Formula, Symmetry, System, Theory, Remark, E_form [eV]
BaFe4Sb12, Im-3, "neutral Sb vacancy, 34-atom cell, from the pure elements", TM, doubtful: it includes the strain energy of another functional's geometry, 3.1
Ru6CoAg, P4/mmm, "neutral Ag antisite on the Co site (Ag(Co)), relative to the pure elements, supercell of 32 atoms", BEEF-vdW, doubtful: it includes the strain energy of another functional's geometry, 2.5